Computed values

Calculations on the (101) surface of Sr3SiO5 in P4/ncc with r2SCAN meta-GGA yield an adsorption energy of whole H2 in r2SCAN of -0.15 eV. With r2SCAN meta-GGA, we obtain for the (120) surface of Y13HfGe7Se7 in P-1 an adsorption energy of whole H2 in r2SCAN of -0.21 eV. Calculations on the CaVO2 (10-14) surface in R-3m, rhombohedral with r2SCAN meta-GGA yield an adsorption energy of whole H2 in r2SCAN of -0.25 eV. Calculations on the TiGeO4 (1 0 0) surface in Cmmm, orthorhombic with r2SCAN meta-GGA yield an adsorption energy of whole H2 in r2SCAN of -0.10 eV. Calculations on the Pd3As (0 1 1) surface in Pnma, orthorhombic with r2SCAN meta-GGA yield an adsorption energy of whole H2 in r2SCAN of -0.23 eV. With r2SCAN meta-GGA, we obtain for the TiSnO4 (1 1 -1) surface in P2/c, monoclinic an adsorption energy of whole H2 in r2SCAN of -0.17 eV. Calculations on the (210) surface of YPdSb in Pnma with r2SCAN meta-GGA yield an adsorption energy of whole H2 in r2SCAN of -0.21 eV. Calculations on the LaNb2O6 (0 1 0) surface in Pmma, orthorhombic with r2SCAN meta-GGA yield an adsorption energy of whole H2 in r2SCAN of -0.39 eV. With r2SCAN meta-GGA, we obtain for the Ti4RuSe8 (0001) surface in P-3m1, trigonal an adsorption energy of whole H2 in r2SCAN of -0.19 eV. With r2SCAN meta-GGA, we obtain for the Ga4V7O16 (0001) surface in R-3m, rhombohedral an adsorption energy of whole H2 in r2SCAN of -0.13 eV. With r2SCAN meta-GGA, we obtain for the (11-1) surface of Sc7CrO12 in C2/c an adsorption energy of whole H2 in r2SCAN of -0.13 eV. Calculations on the MgZn2O3 (1 0 0) surface in Cmc21, orthorhombic with r2SCAN meta-GGA yield an adsorption energy of whole H2 in r2SCAN of -0.13 eV.